DFT results

Calculations on NdSF (001) in P4/nmm, no. 129 (film thickness 6.8 Å) with MS0 yield a largest spin moment on one atom of 2.599 μB.
Calculations on CmO in Fm-3m, no. 225 with HSEsol (remark: not the ground state) yield a largest spin moment on one atom of 6.438 μB.
With PBEsol, we obtain for CsMnCl3 in Pm-3m, no. 221 a largest spin moment on one atom of 4.334 μB.
Calculations on CuIn4MnSe8 in R3m, no. 160 with HSE12s yield a largest spin moment on one atom of 4.399 μB.